| formula | symmetry | case | theory | remark | result |
|---|---|---|---|---|---|
| B2 CdAg | - | - | PET-OMat-S (machine-learned potential) | without LO-TO splitting | ω_max(Γ) 122 1/cm |
| TaLi7O6 | R3 | -1.5% uniaxial strain along [0001] | HSE06@PBE | - | computed E_gap 6.45 eV |
| GaIn2As3 | Imm2 | - | DFT-r2SCAN | - | V/N 26.5 Å³/atom |
| Y2GaScN4 | P-42m | - | DFT-PBEsol | - | elastic modulus C13 123.4 GPa; elastic modulus C33 132.8 GPa; elastic modulus C44 50.17 GPa; Poisson's ratio (Voigt–Reuss–Hill average) 0.387; polycrystalline longitudinal elastic wave velocity vl 6.057 km/s; polycrystalline transverse sound velocity 2.604 km/s |
| AlCuNiCo | F-43m | - | MACE-MPA-0 (machine-learned potential) | not the ground state | E_form -0.18 eV per atom |
| ZnGa6SiN8 | Pm | at 12 GPa | DFT-PBEsol | - | a-axis lattice constant 5.402 Å; lattice parameter b 3.081 Å; lattice constant c 10.10 Å; D_calc 6.163 g/cm3; mean distance to the closest neighbouring atom 1.852 Å; minimum first-shell coordination distance d_min of N 1.699 Å |
| GaBNAs | P-6m2 | at 0.5 GPa | HSE06+D3(BJ) | - | computed minimum direct energy gap 0.362 eV |
| R8 Ge | - | -2.25% biaxial strain in the (11-20) plane | DFT-PBE | - | density of states N(E) averaged over approximately EF ± 0.2 eV 0.126 states/eV per atom |
| In2GaAlN4 | I-4 | - | DFT-PBEsol | - | V/N 13.0 Å³/atom |
| HfTiS4 | P3m1 | - | r²SCAN+rVV10 | - | E_form -1.71 eV per atom |
| TiHfS2Se2 | - | freestanding sheet, +1.6% uniaxial strain along a shortest lattice vector | DFT-PBE | - | E_strain 1.668 meV per atom; uniaxial stress (tension positive) 1.031 N/m |
| CaZn2S2Se | Imm2 | - | DFT-PBEsol | without LO-TO splitting | ω_max(Γ) 320 1/cm |
| γ-Si3N4 | Fd-3m | +1.6% biaxial strain in the (001) plane | GFN1-xTB (tight binding) | - | E_strain 7.159 meV per atom; half-trace of the in-plane stress tensor (compression negative) 7.734 GPa |
| NiPdFeMn | P4mm | - | DFT (LDA) | - | density of states N(E) averaged over approximately EF ± 0.2 eV 0.820 states/eV per atom; mean Fermi speed 3.178 10⁵ m/s; spin polarization around the Fermi energy -46.10 %; largest atomic spin magnetic moment 3.443 Bohr magnetons |
| Cs2S | P63/mmc | on the lattice of Cs2Se | DFT-PBEsol | - | mean distance to the closest neighbouring atom 3.582 Å; ⟨dNN⟩ (S site, 3-fold coordination) 3.423 Å |
| Zn6S4SeTe | P3m1 | - | HSEsol | - | computed minimum direct energy gap 1.125 eV |
| IrRuO4 | Cmmm | - | DFT-PBEsol | - | V/N 10.4 Å³/atom |
| AlInO3 | R3c | - | DFT-PBEsol | doubtful | harmonic average of the effective mass of holes over crystal directions 2.553 m_0 |
| CoWP | Pnma | +3% shear strain between [100] and [010] | DFT-PBE | - | E_strain 4.995 meV per atom; shear stress 4.312 GPa |
| Zr3Si3N8 | R3 | - | DFT-PBEsol | - | a-axis lattice constant 9.186 Å; lattice constant c 6.701 Å; D_calc 4.781 g/cm3; mean distance to the closest neighbouring atom 1.810 Å |
| IrLaSi3 | I4mm | -3% biaxial strain in the (001) plane | PET-OMat-S (machine-learned potential) | - | E_strain 22.95 meV per atom; half-trace of the in-plane stress tensor (compression negative) -7.092 GPa |
| ordered Ge0.5Si0.5O2 | Cmmm | +2% uniaxial strain along [010] | GW (G₀W₀@PBEsol) | - | computed E_gap 4.87 eV |
| Zr3AlN | Cmcm | - | DFT-PBE | - | first-shell N bond distance (max.) 2.311 Å |
| L10 FePt | P4/mmm | -1.6% biaxial strain in the (001) plane | MEAM (force field) | without LO-TO splitting | ω_max(Γ) 225 1/cm |
| NbTaLu2O8 | P2 | +2.4% biaxial strain in the (010) plane | DFT-PBE | - | V/N 12.4 Å³/atom |
| LiBrF6 | R-3 | - | PBE0@PBE | - | computed minimum direct energy gap 5.802 eV |
| SnReWSe6 | Cm | - | PBE+D3(BJ) | - | E_form -0.21 eV per atom |
| HfTe2I2 | - | freestanding sheet | r²SCAN+SOC | - | E_vac − E_CBM 4.09 eV |
| RhRu11 | Amm2 | -1.2% biaxial strain in the (010) plane | DFT-r2SCAN | - | density of states N(E) averaged over approximately EF ± 0.4 eV 0.785 states/eV per atom; half-trace of the in-plane stress tensor (compression negative) -8.719 GPa |
| ordered Sn0.75Si0.25 | P-4m2 | +0.8% uniaxial strain along [110] | DFT-PBEsol | - | V/N 30.8 Å³/atom |
| ordered TiGa0.5Al0.5 | Cmmm | +0.75% uniaxial strain along [010] | DFT-PBE | - | first-shell Al bond distance (max.) 2.842 Å; avg. transverse strain εT -0.243 % |
| Co8NbTaTi2 | R3m | +4.5% uniaxial strain along [11-20] | DFT-PBEsol | doubtful: the average over energy may be far from the value at the Fermi level itself, and can even change the other way | density of states N(E) averaged over approximately EF ± 0.4 eV 1.394 states/eV per atom |